Calculated properties

crystal & case & method & remark & ALD window upper limit (scan range 50–400 °C) [°C] \\
\hline
thermal ALD of Co on Co(0001) from Co(Me-amd)2, then O3 & doses: 10 Pa for 2 s then 100 Pa for 10 s, with 5 s purges, Me-amd: N,N'-dimethylacetamidinate & a mean-field microkinetic model on optB88-vdW//rev-vdW-DF2 (worse than guessing on published processes) & this model missed its lab check; the growth of metal is probably false, as such processes give oxides; the model has no sink for the precursor's carbon, so any that stays limits growth; no sign that the precursor is stable; saturation is unsure, as dense layers rebuild the surface & 400 \\